Computed values

compound	method	remark	result
(31-40) GB in Ru	PET-MAD (a learned potential)	-	grain boundary formation energy 1.55 J m⁻²; excess volume per unit area 0.246 Å
Ga_Si at the a-Ti0.50Si0.50/Si contact (plane 3, site 1, 4 Si neighbours, sample 11)	a tunnelling model on HSE06 with spin–orbit coupling	-	log₁₀[ρc/(Ω cm²)] -8.85
Σ7(123) grain boundary in W with O in hole 1 and O in hole 3, in a 2-fold cell	PET-MAD (a learned potential)	-	grain boundary segregation energy per defect -3.10 eV; excess volume per unit area 0.452 Å
Sb-doped a-Ti0.33(Si,Ge)0.67/Si0.5Ge0.5 contact sample 4 (dopant on Si site 1, plane 4, coordination: 1 Ge + 3 Si)	DFT-r2SCAN	-	ΔV on dopant incorporation 8.32 Å3; remaining energy difference once the dopant is removed 0.00082 eV; unrecovered volume change after removing the dopant (magnitude) 0.20 Å3
Si migration along C–Si²⁺–O at the Si(110)/SiO2 interface (C substituting for Si⁰, model D, entry 40, d(Si–Si) = 2.34 Å, ∠Si–O–Si = 140°)	PET-MAD (a learned potential)	-	site energy difference (final site minus initial site) -0.248 eV; E_mig 1.73 eV
(10-12) grain boundary in ruthenium with sulfur replacing the host atoms at both the open site and the compact site	PET-MAD (a learned potential)	-	grain boundary segregation energy per defect -0.806 eV; grain boundary formation energy -0.765 J m⁻²; excess volume per unit area 1.56 Å
O-doped Ru (10-11) grain boundary (dopant at interstitial position 1, large- and small-volume Ru sites both vacant)	PET-MAD (a learned potential)	-	grain boundary segregation energy per defect -1.88 eV; grain boundary formation energy -0.965 J m⁻²; excess volume per unit area 0.575 Å
Ge hopping along Si⁰-Si²⁺-O at a Si(110)/SiO2 interface, model D (entry 25: Si-Si 2.35 Å, Si-O-Si 134°)	PET-MAD (a learned potential)	-	defect formation energy E_form, taking the atom in crystalline silicon as the reference 2.28 eV; site energy difference (final site minus initial site) 1.28 eV
second configuration of the Cu Σ5(210) GB with interstitial S at site 2	PET-MAD (a learned potential, grain ang: 18, relaxed ang: 13)	-	grain boundary segregation energy per defect -0.659 eV; grain boundary formation energy 0.693 J m⁻²; excess volume per unit area 0.769 Å
P substituting for Si in plane 5 (site 3, 4 Si neighbors) at the a-Ti0.50Si0.50/Si interface, wide sample 3	r2SCAN (VASP, unrelaxed)	-	impurity segregation energy from the bulk -0.271 eV; n-SBH change -0.318 eV
O on Pt/Ir/Pt(111) (ε = +2%)	r2SCAN (VASP, free layers: 2, k points: 12, layers: 4, spin orbit: False)	-	O adsorption energy at 1/4 ML coverage -1.16 eV; energy of adsorption of additional oxygen from 1/4 up to 1/2 monolayer coverage -0.839 eV; work function at 1/4 ML relative to the clean surface 0.24 eV; perpendicular O–substrate stretch at θ = 1/4 ML 411 cm⁻¹
B_Si at the a-Ti0.50Si0.50/Si contact (plane 4, site 4, 4 Si neighbours, sample 14)	a tunnelling model on HSE06 with spin–orbit coupling	-	log₁₀[ρc/(Ω cm²)] -9.14
oxygen adsorbed on Al(111) strained by -3%	HSE06 (VASP, free layers: 2, k points: 12, layers: 4)	-	O adsorption energy at 1/4 ML coverage -4.35 eV; energy of adsorption of additional oxygen from 1/4 up to 1/2 monolayer coverage -4.40 eV; differential O adsorption energy from 1/2 to 1 ML -4.79 eV; work function at 1/4 ML relative to the clean surface 0.01 eV
O-doped Mo Σ11(113) GB (interstitial site 1)	PET-MAD (a learned potential)	-	grain boundary segregation energy per defect -2.02 eV; grain boundary formation energy 0.788 J m⁻²; excess volume per unit area 0.303 Å
O2 on Au(111) at +3% strain, bare	the mean of r2SCAN and BEEF-vdW	-	O2 dissociation barrier height 1.1 eV; dissociative adsorption energy of O2 -0.456 eV; work function before O2 adsorption 5.30 eV
O–Si⁴⁺–O hop of H around site 16 (∠Si–O–Si = 131° and 139°) in model D of a thick Si(001)–SiO2 interface	r2SCAN (CP2K, relaxed)	-	site energy difference (final site minus initial site) 0.598 eV; E_mig 1.11 eV
As migration along Si³⁺–O–Si³⁺ at the Si(111)/SiO2 interface under -7.0% strain (model A, across site 14, Si–O–Si angle 136°)	PET-MAD (a learned potential)	-	defect formation energy E_form, taking the atom in crystalline silicon as the reference 4.41 eV; E_mig 0.239 eV
a Σ5(210) grain boundary in Cu with O in hole 1 and O for its roomy atom and its tight atom taken out	DFT-r2SCAN	-	grain boundary segregation energy per defect -1.22 eV; grain boundary formation energy -1.77 J m⁻²; excess volume per unit area 1.63 Å; specific resistance γR 3.611 fΩ m²
S migration along the O-Si⁴⁺-O path in amorphous SiO2 (model C, around site 80, Si-O-Si angles 138° and 139°)	PET-MAD (a learned potential)	-	defect formation energy E_form, taking the atom in crystalline silicon as the reference 2.47 eV; site energy difference (final site minus initial site) -0.0541 eV
Σ17(223) Cu grain boundary interstitially co-doped with P (site 1) and Si (site 2)	r2SCAN (our DFT code, relaxing)	-	grain boundary segregation energy per defect -0.137 eV; grain boundary formation energy 0.547 J m⁻²; excess volume per unit area 1.02 Å; specific resistance γR 0.4605 fΩ m²
O adsorbed on monolayer Ru on Co(0001)	PET-MAD (a learned potential)	-	O adsorption energy at 1/4 ML coverage -3.25 eV; energy of adsorption of additional oxygen from 1/4 up to 1/2 monolayer coverage -2.66 eV; differential O adsorption energy from 1/2 to 1 ML -0.822 eV; perpendicular O–substrate stretch at θ = 1/4 ML 536 cm⁻¹
S for Si in the film (site 7, with 7 Ti and 2 Si as neighbours) at a contact of amorphous Ti0.62(Si,Ge)0.38 on Si0.5Ge0.5, sample 4	PET-MAD (a learned potential, unrelaxed)	-	impurity segregation energy from the bulk -1.69 eV
Se impurity occupying Si site 3 in layer 3 of an amorphous Ti0.50(Si,Ge)0.50 contact to Si0.5Ge0.5 (1 Ge and 3 Si neighbors, wide sample 3)	DFT-r2SCAN	-	ΔV on dopant incorporation 5.55 Å3; remaining energy difference once the dopant is removed 0.0014 eV; unrecovered volume change after removing the dopant (magnitude) 0.32 Å3
C–O co-doped Σ13(320) boundary of copper in a cell 2 times the base size (C in interstice 2, O in interstice 3, C substituted for Cu at the large-volume site)	PET-MAD (a learned potential)	-	grain boundary segregation energy per defect -0.953 eV; excess volume per unit area 0.702 Å
Pb making the Si(0)-Si(+3)-O diffusion jump at the (001)-oriented Si/SiO2 boundary subjected to +7.5% strain (structural model A, entry no. 5: 2.33 Å Si-Si bond, 131° Si-O-Si angle)	PET-MAD (a learned potential)	-	defect formation energy E_form, taking the atom in crystalline silicon as the reference 1.34 eV; site energy difference (final site minus initial site) 1.60 eV
Si hopping along O-Si⁴⁺-O in amorphous SiO2 with an oxygen vacancy (around 13: Si-O-Si 120° and 151°) at +5.0% strain	PET-MAD (a learned potential)	-	site energy difference (final site minus initial site) -0.746 eV; E_mig 0.994 eV
O/Pd(111)	the mean of r2SCAN and BEEF-vdW	-	O adsorption energy at 1/4 ML coverage -1.40 eV; energy of adsorption of additional oxygen from 1/4 up to 1/2 monolayer coverage -0.629 eV; differential O adsorption energy from 1/2 to 1 ML 0.646 eV; work function at 1/4 ML relative to the clean surface 0.55 eV; perpendicular O–substrate stretch at θ = 1/4 ML 450 cm⁻¹; energy to exchange the top two layers with adsorbed oxygen 0.00 eV/atom
N migration along O–Si⁴⁺–O at the Si(111)/SiO2 interface (model A, site 2, Si–O–Si angles 117° and 120°)	PET-MAD (a learned potential)	-	site energy difference (final site minus initial site) -0.0806 eV; E_mig 2.12 eV
O adsorbed on monolayer Al on Pt(111) under +6% strain	PET-MAD (a learned potential)	-	O adsorption energy at 1/4 ML coverage -5.50 eV; energy of adsorption of additional oxygen from 1/4 up to 1/2 monolayer coverage -5.96 eV; differential O adsorption energy from 1/2 to 1 ML -6.68 eV; perpendicular O–substrate stretch at θ = 1/4 ML 468 cm⁻¹
O2 on a monolayer of Re on Ir(111) at -3.6% strain, with oxygen at 3/4 ML	BEEF-vdW (Quantum ESPRESSO)	may be unconverged	work function before O2 adsorption 6.57 eV
Σ3(110) twist grain boundary in Mo with vacancies at both the loose site and the tight site	PET-MAD (a learned potential)	-	grain boundary segregation energy per defect -0.843 eV; excess volume per unit area 0.308 Å
substitutional Ga on Ge site 6 (3 Ti, 1 Ge and 2 Si neighbors) in the amorphous Ti0.33(Si,Ge)0.67 contact film on Si0.5Ge0.5 (sample 3)	r2SCAN (VASP, unrelaxed)	-	impurity segregation energy from the bulk -0.581 eV; n-SBH change 0.0606 eV